* Sn2SSe3, sheet: PBE+SOC (remark: doubtful) ionization energy 6.03 eV
* CdH2O2, two-dimensional (2D) nanosheet: DFT-PBEsol ionization energy 4.28 eV
* CdI2, sheet: DFT-HSE06 ionization energy 7.15 eV
* In3GaSe3S, sheet, +1.5% biaxial strain in its plane: DFT-PBE ionization energy 5.94 eV
* ZrAsBr, two-dimensional (2D) nanosheet, +1.2% uniaxial strain in its plane, at right angles to a shortest lattice vector: DFT (LDA) (remark: doubtful) ionization energy 5.32 eV
* VReS4, two-dimensional (2D) nanosheet, +4.5% uniaxial strain along a shortest lattice vector: DFT-r2SCAN ionization energy 5.73 eV
* ordered W0.75Mo0.25S2, two-dimensional (2D) nanosheet, -2% uniaxial strain in its plane, at right angles to a shortest lattice vector: DFT-PBE ionization energy 5.61 eV
* ordered W0.5Mo0.5Se2, two-dimensional (2D) nanosheet: RPBE ionization energy 5.12 eV